(0001) surface of fluorinated α-Al2O3, 15.3 F atoms/nm², ligand transfer F* + AlCl(CH3)2 → CH3* + AlFCl(CH3), which hands CH3 to a top Al atom (originally bonded to 3 O and 3 F; already with 1 CH3 in place of as many F), 1.37 nm^2 surface supercell by RPBE//r2SCAN+rVV10 (remark: r2SCAN+rVV10 missed its lab check on barriers; a lower path may exist; a surface atom is also pulled from its site; other bonds change too; the product has a lower form) -> overall activation barrier including product desorption (maximum energy increase from any state to a subsequent one) 1.79 eV
α-quartz SiO2(10-10) with 7.6 vicinal silanols per nm², etch step (*O)3Si(OH) + H2O(g) + H2O(g) → (*O)2Si(OH)2 + *OH + H2O(g) (H2O breaking the Si-O back bond, with a second H2O as the proton's relay), 1.31 nm² cell by HSE06-D3(BJ)//r2SCAN+rVV10 with a ωB97M-V cluster correction (remark: r2SCAN+rVV10 missed its lab check on barriers; a better way to the gas may need less; a lower path may exist) -> overall Ea (max. rise from any state to a later one, incl. desorption) 3.09 eV
InF3(01-12), ligand transfer F* + SiCl3(CH3) → Cl* + SiFCl2(CH3), which hands Cl to a top In atom (originally bonded to 6 F), 1.17 nm² cell by rev-vdW-DF2//r2SCAN+rVV10 (remark: r2SCAN+rVV10 missed its lab check on barriers; a more strongly bound state lies off this path) -> overall activation barrier including product desorption (maximum energy increase from any state to a subsequent one) 0.31 eV
Ge(111), with one H on each top Ge atom, etch step (*Ge)SiH2Cl + H(g) → *Ge• + SiH3Cl(g) (H• breaking the last Si-Ge back bond, from the Si side), 1.25 nm² cell by rev-vdW-DF2//r2SCAN+rVV10 (remark: r2SCAN+rVV10 missed its lab check on barriers; no saddle was found; semilocal DFT tends to lower or remove radicals' barriers) -> overall activation barrier including product desorption (maximum energy increase from any state to a subsequent one) 0.25 eV
O in-diffusion at Si/Ti-terminated TiSi(210), axes b < c < a, the most weakly bound atom of an adsorbed layer of 5.1 O atoms/nm² (5 per cell), with the others left on the surface, from its most stable site on the surface to that up to 2.15 Å deep by RPBE on rescaled rev-vdW-DF2 geometries (remark: not checked against measurements; the saddle leads to a state with a displaced host atom) -> overall energy barrier without zero-point correction 1.94 eV
inward diffusive transport of carbon at the stepped (10-15)-oriented Ru surface, C coverage 1.0 atoms/nm², from the most stable surface site to the most stable subsurface site up to 2.15 Å deep by RPBE on rescaled rev-vdW-DF2 geometries (remark: the same calculation in rev-vdW-DF2 missed its lab check; a lower route may have been missed) -> overall energy barrier without zero-point correction 0.86 eV
(111) surface of silicon with one H atop every top-layer Si atom, etch step (*Si)SiF3 + F(g) → *Si• + SiF4(g) (F• breaking the last Si-Si back bond), 1.15 nm^2 surface supercell by HSE06-D3(BJ)//r2SCAN+rVV10 with a CCSD(T) cluster correction (remark: this method missed its lab check on barriers; its electronic state is in doubt; no saddle was found; semilocal DFT tends to lower or remove radicals' barriers) -> overall activation barrier including product desorption (maximum energy increase from any state to a subsequent one) 0.20 eV
hydroxylated m-HfO2(-111) (2.3 terminal OH, 2.3 bridging OH and 2.3 H2O per nm²), reaction O-H* + ZrCp(NMe2)3 → O-Zr(C5H5)(NMe2)2* + HNMe2 (first ligand exchange), periodic surface cell, 1.31 nm² by HSE06-D3(BJ)//r2SCAN+rVV10 (remark: r2SCAN+rVV10 missed its lab check on barriers; includes a rearrangement after desorption) -> effective energy barrier including the desorption step (largest climb from any state to any later state) 0.20 eV
Rh(111) with 4.0 Br/nm² on the terrace, etch step *RhBr2 + *Br → RhBr3(g) (the Rh is an adatom, and takes Br from the terrace), 0.99 nm^2 surface supercell by rev-vdW-DF2//r2SCAN+rVV10 (remark: not checked against measurements; a higher saddle may lie on the way; its electronic state is in doubt; r2SCAN+rVV10's magnetism here may be an artefact; the open-shell product is less sure; the saddle may be that of another motion) -> overall activation barrier including product desorption (maximum energy increase from any state to a subsequent one) 5.04 eV
5-fold site of α-AlF3(01-12), ligand transfer F* + AlCl(CH3)2 → Cl* + AlF(CH3)2, which hands Cl to a top Al atom (originally bonded to 5 F; already with 2 Cl in place of as many F), 1.92 nm^2 surface supercell by ωB97M-V//r2SCAN+rVV10 (remark: r2SCAN+rVV10 missed its lab check on barriers; a higher saddle may lie on the way; a lower path may exist; other bonds change too; the barrier may be largely the molecule's release from another site; the ligand ends on another atom) -> overall activation barrier including product desorption (maximum energy increase from any state to a subsequent one) 2.73 eV
inward diffusion of O at the Cu(111) surface, the most weakly bound atom of an adsorbed layer of 5.9 O atoms/nm² (3 per cell), with the others left on the surface, from its most stable site on the surface to that up to 2.15 Å deep by RPBE on rescaled rev-vdW-DF2 geometries (remark: not checked against measurements; the saddle leads to a state with another adatom moved) -> overall energy barrier without zero-point correction 1.30 eV
outward fluorine transport at the (111)-oriented molybdenum surface, F coverage 1.9 nm⁻², lowest-energy subsurface site (depth ≤ 2.15 Å) → lowest-energy adsorption site by RPBE on rescaled rev-vdW-DF2 geometries (remark: not checked against measurements) -> overall energy barrier without zero-point correction 0.65 eV